Lu3ScTi2Co6 [Cm]; PBEsol; average distance d_avg from Sc to the 14 nearest atoms: 2.885 Å; average distance d_avg from Lu to the 14 nearest atoms: 2.902 Å